DFT results

We ran r2SCAN+rVV10 and r2SCAN on In3CuSe5 (P1, triclinic) and found that its average electronic contribution to the dielectric constant is 8.56.